Computed values

MACE-MPA-0 (machine-learned potential) predicts that a neutral Rh-site vacancy (site 1 of 3) in Rh5V3 (space group Amm2) (Rh-rich environment, 32 atoms per supercell) has a formation energy of 2.2 eV. TM gives a neutral Zr-site vacancy in ZrYSe3 (space group P-1) (pure-element reservoirs, 30-atom supercell) (remark: doubtful: it includes the strain energy of another functional's geometry) a formation energy of 1.9 eV. SevenNet-l3i5 (machine-learned potential) gives a neutral Ru antisite on the Al site (8-fold site) in Al4PtRu3 (space group R-3m) (pure-element reservoirs, 32-atom supercell) a formation energy of 2.3 eV. MACE-MPA-0 (machine-learned potential) predicts that a neutral Pd self-interstitial in PdIrCa6Sr2 (space group Fm-3m) (pure-element reservoirs, 30-atom supercell) has a formation energy of -0.9 eV.